DFT results

We ran MACE-MPA-0 (machine-learned potential) on a chlorine-on-selenium substitution (site 1 of 2) in Mo2SeTe3 (P1, no. 1) (1 in 4) (remark: doubtful: it includes the strain energy of another functional's geometry) and found that its substitution energy is 0.25 eV.